At the HSE06 hybrid DFT level, hexagonal CrNi2 (P6_3/mmc) (on the lattice of CrRh2) shows a calculated electronic band gap of 0.0 eV. At the OFR2 level, hexagonal TiPdAl (P6_3/mmc) (+2% biaxial strain in the (0001) plane) shows a calculated electronic band gap of 0.0 eV. According to HSE12s, BeZn2STe2 (P63mc) (-3% biaxial strain in the (11-20) plane) has a calculated electronic band gap of 1.5 eV. According to PET-OMat-S (machine-learned potential), SrLiBi (P-6m2) (remark: without LO-TO splitting) has a highest phonon wavenumber at q = 0 (without LO–TO splitting) of 349 cm⁻¹. At the r2SCAN+D3(BJ) level, ScSb2Se2S2Br (C2/m) (-1% uniaxial strain along [010]) shows a maximum distance from Se to its first-shell neighbors of 2.706 Å and a mean strain normal to the load axis of 0.432 %. According to r2SCAN+rVV10, tetragonal WCu2Ni (P4/mmm) (on the lattice of WRu2Ni) has a DOS near EF (about ±0.2 eV) of 0.662 states/eV per atom, an average band velocity magnitude at EF of 3.074 10⁵ m/s, a spin polarization near EF of -44.38 % and a highest spin moment of any atom of 1.115 μB. According to HSE06 hybrid DFT, LiF (Fm-3m) (-0.8% biaxial strain in the (110) plane) has a calculated electronic band gap of 11.6 eV. Experiment gives unstrained LiF (rock salt, Fm-3m) a band gap of 13.7 eV (mostly low-temperature values). At the HSE12s level, CaPdAlSi2 (I-4m2) shows a DOS near EF (about ±0.2 eV) of 0.179 states/eV per atom. According to AM05, trigonal In4Al2AsSb5 (P3m1) has an atomic volume of 32 Å^3/atom. At the MACE-MPA-0 (machine-learned potential) level, trigonal Si3GeSn2 (P3m1) (-1.5% biaxial strain in the (0001) plane) shows an atomic volume of 25 Å^3/atom. According to rVV10, trigonal Hf3SSe4Te (P3m1) (+0.5% uniaxial strain along [11-20]) has a lowest zone-centre optic mode frequency (negative when imaginary) of 17.80 cm⁻¹. According to MACE-MPA-0 (machine-learned potential), Li3Lu2ScTe6 (P-31m) has an atomic volume of 27 Å^3/atom.